Ni5PtMn2 (Cmmm), -1% uniaxial strain along [100] / PBEsol / distance from Ni to its farthest first-shell neighbor: 2.606 Å / mean ε_trans: 0.385 %
Sn6Ni3Co3Mg (Cmm2), +1.6% biaxial strain in the (001) plane / PBEsol / distance from Ni to its farthest first-shell neighbor: 2.771 Å / out-of-plane strain ε⊥ for the (001) orientation: -0.843 %
NiPdGe2 (Pmn2_1) / PBEsol / distance from Ni to its farthest first-shell neighbor: 2.929 Å
NiLa2O4 (Fmmm), +1.2% biaxial strain in the (110) plane / PBEsol / distance from Ni to its farthest first-shell neighbor: 1.912 Å / out-of-plane strain ε⊥ for the (110) orientation: -1.300 %
Ni3CoSi8 (Pmmm) / PBEsol / distance from Ni to its farthest first-shell neighbor: 2.338 Å
Zr2NiZnGe2 (Immm), -0.8% biaxial strain in the (010) plane / PBEsol / distance from Ni to its farthest first-shell neighbor: 2.979 Å / out-of-plane strain ε⊥ for the (010) orientation: 0.618 %
Ni4B3 (C2/c), +2% biaxial strain in the (001) plane / LDA / distance from Ni to its farthest first-shell neighbor: 2.236 Å / out-of-plane strain ε⊥ for the (001) orientation: -1.901 %
Cu2NiSn (Cmcm) / PBE / distance from Ni to its farthest first-shell neighbor: 2.873 Å
Ni2GeSi (P2_1), -2.4% biaxial strain in the (001) plane / PBEsol / distance from Ni to its farthest first-shell neighbor: 3.008 Å / out-of-plane strain ε⊥ for the (001) orientation: 4.151 %
Fe3NiP4 (Pm), +1.5% uniaxial strain along [100] / PBEsol / distance from Ni to its farthest first-shell neighbor: 2.735 Å / mean ε_trans: -0.377 %
NiPtCoFe (Pmmm) / PBEsol / distance from Ni to its farthest first-shell neighbor: 2.578 Å
orthorhombic NiGe (Pnma), +2% uniaxial strain along [010] / PBE / distance from Ni to its farthest first-shell neighbor: 2.840 Å / mean ε_trans: -0.731 %